Calculated properties

[r2SCAN meta-GGA] Sm2Pd2Pb (P4/mbm): T_c (μ* = 0.10, no 4f moments) = 0.43 K, T_c (μ* = 0.16, no 4f moments) = 0.00 K
[r2SCAN meta-GGA] Al3Pd2Sm (P6/mmm, no. 191): T_c (μ* = 0.10, no 4f moments) = 0.92 K, T_c (μ* = 0.16, no 4f moments) = 0.16 K